Simulation summary

TeSe3O in P1 by r2SCAN+rVV10 => largest phonon frequency in the Brillouin zone 725 cm-1, highest zone-centre LO frequency 659 cm-1, average phonon frequency 183 cm-1, Debye temperature from the mean phonon frequency 352 K, largest frequency gap in the phonon band structure 174 cm-1, phonon zero-point energy EZP 34.1 meV/atom
PtNiZnO4 in Imma by r2SCAN+U => largest phonon frequency in the Brillouin zone 660 cm-1, highest zone-centre LO frequency 658 cm-1, average phonon frequency 370 cm-1, Debye temperature from the mean phonon frequency 711 K, largest frequency gap in the phonon band structure 0 cm-1, phonon zero-point energy EZP 68.9 meV/atom
MgF2 in I41/amd by r²SCAN => largest phonon frequency in the Brillouin zone 632 cm-1, highest zone-centre LO frequency 632 cm-1, average phonon frequency 324 cm-1, Debye temperature from the mean phonon frequency 621 K, largest frequency gap in the phonon band structure 0 cm-1, phonon zero-point energy EZP 60.2 meV/atom [lab value: MgF2 (tetragonal, P42/mnm): Debye temperature 535 K (single crystal)]
kyanite-type Al2GeO5 in P-1 by r²SCAN => largest phonon frequency in the Brillouin zone 934 cm-1, highest zone-centre LO frequency 934 cm-1, average phonon frequency 479 cm-1, Debye temperature from the mean phonon frequency 919 K, largest frequency gap in the phonon band structure 0 cm-1, phonon zero-point energy EZP 89.1 meV/atom